First-principles data

HfZr [R-3m, No. 166], Sc dopant on a Hf site (Sc_Hf), Sc doping level: 6.25% | PBE | length of lattice vector a: 3.186 Å | c lattice constant: 15.62 Å | average nearest-neighbor distance at the 12-coordinate dopant site: 3.206 Å | relative change in volume per atom: -0.011 %
Nb3N5 (001) surface [Cmcm, No. 63], 10.3 Å thick film | PBE | specific surface energy: 1.33 J m-2
Ga2SeS [P6_3mc, No. 186], freestanding sheet, thickness of 4 layers | PBE+D3(BJ) | cleavage energy: 0.30 J m-2
RbF [Fm-3m, No. 225] | PBE+D3(BJ) | enthalpy of formation: -2.76 eV atom⁻¹ [experiment: formation enthalpy -132.8 kcal/mol (298 K)]